{"formula": "La–Gd co-doped polar o-phase Hf0.5Zr0.5O2 (Pca2_1) with La on 6.25% and Gd on 6.25% of cation sites, compensated by vacancies on 3.12% of O sites", "case": "stress-free, Hf14Zr14La2Gd2O62 SQS supercell, one configuration", "xc": "r²SCAN+rVV10", "remark": "not checked against measurements", "a-axis lattice parameter [angstrom]": 5.280, "unit-cell parameter b [angstrom]": 5.100, "c [angstrom]": 5.154}
{"formula": "m-hafnia", "case": "pair made of Hf-site In and Hf-site Ti, lowest-energy configuration for each charge state", "xc": "hybrid DFT (HSE06)", "remark": "the pair may not be bound; the supercell may bias an open shell's anisotropy; not checked against measurements", "change in defect formation energy at -1.5% volumetric strain under hydrostatic deformation, charge state -3, Fermi level at the VBM [meV]": 184, "change in defect formation energy at +1.5% volumetric strain under hydrostatic deformation, charge state -3, Fermi level at the VBM [meV]": -142, "strain-induced shift in formation energy under -2% in-plane biaxial strain on (001), q = -3, EF = E_VBM [meV]": 438, "strain-induced shift in formation energy under +2% in-plane biaxial strain on (001), q = -3, EF = E_VBM [meV]": -382, "change in defect formation energy at -1% strain under uniaxial stress along [100], charge state -3, Fermi level at the VBM [meV]": 164, "change in defect formation energy at +1% strain under uniaxial stress along [100], charge state -3, Fermi level at the VBM [meV]": -164}
{"formula": "reaction CH3OH* + Br* → CH3O* + HBr* on Mo(321) precovered with 6.3 Br per nm²", "case": "simulation cell of 1.11 nm² in the surface plane", "xc": "r²SCAN+rVV10//rev-vdW-DF2", "remark": "the same calculation in rev-vdW-DF2 missed its lab check on clean surfaces' barriers; it binds differently on the clean surface", "transition-state energy relative to that on the clean surface, both referenced to the gas phase [eV]": 0.86}
{"formula": "otherwise H-covered Si(110)", "case": "band of the Si-H stretch of SiH bonded to Ge and two Si (one mode per cell) beside the reacting site before the step BH3(g) → BH2* + H* (at two bonded surface atoms (bare Ge and bare Ge)), 1.3 nm² cell", "xc": "r²SCAN+rVV10", "remark": "not checked against measurements", "infrared band strength per cell for out-of-plane polarisation [km/mol]": 10}
{"formula": "homogeneous gas reaction in which Pt(CH3)2(CO) oxidatively adds HBr to afford PtH(CH3)2Br(CO)", "xc": "PBE0-D3(BJ)//ωB97X-D3(BJ)", "remark": "the same calculation in ωB97M-V missed its lab check on activation energies; part of the path wasn't followed, so the barrier may be higher", "enthalpy of activation at 298 K measured from the separated reactants along the singlet path [kJ mol⁻¹]": -41.0}
{"formula": "B4 zinc(II) oxide", "case": "pair made of Zn-site Cu and Zn-site Sn, +2 charge state, S = 1/2, symmetry close to C1", "xc": "r²SCAN on HSE06 geometries", "spin population summed over all Cu atoms [electrons]": 0.66, "spin population summed over all O atoms [electrons]": 0.31, "spin population summed over all Sn atoms [electrons]": 0.00, "spin population summed over all Zn atoms [electrons]": 0.03}
{"formula": "F- and NH-containing amorphous Si3N4 after atomic rearrangement", "case": "one impact of a neutral 50 eV Ar atom, incident 30° off normal, on a line 1.59 Å from H 1.0 Å below the top and 1.66 Å from N 1.8 Å below the top, slab at 0 K, depth measured down from the highest host atom, negative above it", "xc": "r²SCAN molecular dynamics", "remark": "one trajectory, not a mean; a learned potential made the glass", "E_kin of the slab at 0.8 fs [eV]": 0.00, "E_kin of the slab at 5 fs [eV]": 0.00, "E_kin of the slab at 9.2 fs [eV]": 0.01, "E_kin of the slab at 13.4 fs [eV]": 0.17, "E_kin of the slab at 17.8 fs [eV]": 1.06, "E_kin of the slab at 22.4 fs [eV]": 2.84}
{"formula": "ordered Hf0.5Zr0.5O2", "sg": "Pc", "case": "pair made of O-site N and Hf-site Sr, chemically ordered alloy, most stable configuration at every charge state", "xc": "hybrid DFT (HSE06)", "remark": "the supercell may bias an open shell's anisotropy; not checked against measurements", "P_min (q = 0), lowest principal value of the elastic dipole tensor Pij (P > 0 for expansion) [eV]": 17.7, "intermediate principal elastic dipole component, charge 0 (sign convention: positive = expansive) [eV]": 21.3, "largest principal value of the elastic dipole tensor in charge state 0 (positive for lattice expansion) [eV]": 27.8}
{"formula": "Zn2SnO4 (P4122) with 6.25% of the Zn sites occupied by Mo (1.5×10²¹ cm⁻³)", "case": "ordered array of neutral impurities, 6 nearest-neighbor O, pure host's r2SCAN lattice, spin-orbit coupling neglected", "xc": "TASK on r²SCAN geometries", "remark": "not checked against measurements", "penetration of the Fermi level into the conduction band of the impurity-free host with as many electrons in a uniform positive background [eV]": 1.301}
{"formula": "interstitial H atom near the interface of Al2O3 with Al0.25Ga0.75N(0001)", "case": "2.4 Å into the Al0.25Ga0.75N from interface 2, the N face, (000-1), of Al0.25Ga0.75N against Al2O3, bonded to 1 N at charge +1, bonded to 2 Al + 1 Ga at charge -1", "xc": "DFT (r2SCAN)", "remark": "one site in one model; shallow levels aren't counted", "energetically favoured charge state with EF at the top of the Al0.25Ga0.75N valence band [e]": 1, "thermodynamically stable charge state at EF = E_CBM in Al0.25Ga0.75N [e]": -1}
{"formula": "non-crystalline In–Ga–Zn oxide with [In]:[Ga]:[Zn] = 1:1:2", "case": "O atom (bonded to 1 In and 3 Zn at 1.91 to 2.19 Å), quenched, defect-free, sample ID 8", "xc": "HSE06 on r²SCAN geometries", "remark": "such values missed their lab check; a learned potential made the glass", "¹⁷O quadrupole coupling C_Q (eQV_zz/h) [MHz]": 1.24}
{"formula": "AlN(10-10) fully covered with Al-NH2 and N-H groups (one NH2 per top Al, one H per top N)", "case": "Si atom (in Cl3Si; bonded to 3 Cl, and to 2 N of the surface) of the adsorbed product of the step N-H* + SiCl4 → N-SiCl3* + HCl, surface concentration Γ = 1.08 nm⁻²", "xc": "r²SCAN on r²SCAN+rVV10 geometries", "remark": "the product may have lower forms", "ground-state Bader charge of Si [e]": 2.94, "Bader charge of Si with the core hole (hole charge included) [e]": 2.40, "change in adsorbate Bader electron population from the ground state to the core-hole state (overestimates electron transfer)": 0.54}